Simulation summary

Ga5Al2Sb7 in R3m, neutral Ga vacancy (site 4 of 5), 42-atom cell, from the pure elements | r²SCAN (remark: doubtful) | defect formation energy 2.5 eV
trigonal In5Ga3TeSe7 in P3m1, No. 156, neutral tellurium-on-gallium antisite (Te_Ga) (site 2 of 3), 48-atom supercell, elemental reference states | LDA (remark: doubtful: it includes the strain energy of another functional's geometry) | defect formation energy 2.1 eV
tetragonal ordered PbS0.5Se0.5 in P4/nmm, No. 129, neutral selenium-on-sulfur antisite (Se_S), 32-atom supercell, elemental reference states | vdW-DF-cx (remark: doubtful: it includes the strain energy of another functional's geometry) | defect formation energy 0.1 eV
NbFeNiGa in F-43m, neutral Fe vacancy, 32-atom cell, from the pure elements | PBEsol (remark: doubtful) | defect formation energy 0.4 eV
cubic Laves phase lanthanum dialuminide in Fd-3m, No. 227, neutral interstitial nitrogen atom (N_i), Al-rich case, periodic cell with 24 atoms | BEEF-vdW (remark: doubtful) | defect formation energy -0.7 eV
tetragonal NbV2Ga2 in P4/mbm, No. 127, neutral vanadium-on-niobium antisite, 30-atom supercell, elemental reference states | TPSS (remark: doubtful: it includes the strain energy of another functional's geometry) | defect formation energy 0.5 eV
orthorhombic In2Al3As3Sb2 in Imm2, No. 44, neutral antimony-on-aluminum antisite (Sb_Al) (site 3 of 3), 50-atom supercell, elemental reference states | SOGGA11 | defect formation energy 2.4 eV
tetragonal BaYCo4P4 in P4/mmm, No. 123, neutral interstitial nitrogen atom (N_i), 40-atom supercell, elemental reference states | SOGGA11 (remark: doubtful: it includes the strain energy of another functional's geometry) | defect formation energy 0.7 eV
hexagonal NbFeB4 in P6/mmm, No. 191, neutral niobium vacancy (V_Nb), 24-atom supercell, elemental reference states | LDA (remark: doubtful: it includes the strain energy of another functional's geometry) | defect formation energy 4.0 eV
monoclinic Ga3Al4N7 in C2/m, No. 12, neutral gallium vacancy (V_Ga) (site 2 of 2), 42-atom supercell, elemental reference states | BEEF-vdW (remark: doubtful: it includes the strain energy of another functional's geometry) | defect formation energy 4.1 eV
orthorhombic Ca6Zn5Sn in Immm, No. 71, neutral zinc vacancy (V_Zn) (site 2 of 3), 24-atom supercell, elemental reference states | r²SCAN | defect formation energy 0.7 eV
trigonal RuCoCu2Al6 in P3m1, No. 156, neutral copper vacancy (V_Cu) (next to 8 Al and 3 Co), 30-atom supercell, elemental reference states | PET-OMat-S (machine-learned potential) | defect formation energy 1.2 eV
TaNb14Sb in P4/mmm, neutral Nb vacancy (site 5 of 5), 32-atom cell, from the pure elements | HSE06 (remark: doubtful: it includes the strain energy of another functional's geometry) | defect formation energy 2.9 eV
triclinic MgZr6N in P-1, No. 2, neutral zirconium vacancy (V_Zr) (14-fold site), 24-atom supercell, elemental reference states | PBEsol | defect formation energy 2.7 eV
cubic RuIr7 in Fm-3m, No. 225, neutral ruthenium vacancy (V_Ru), Ir-rich case, periodic cell with 32 atoms | PBEsol | defect formation energy 1.6 eV
tetragonal Y2Pt4Ge3Si in P-4m2, No. 115, neutral germanium self-interstitial (Ge_i), 30-atom supercell, elemental reference states | HSE06 (remark: doubtful: it includes the strain energy of another functional's geometry) | defect formation energy 2.2 eV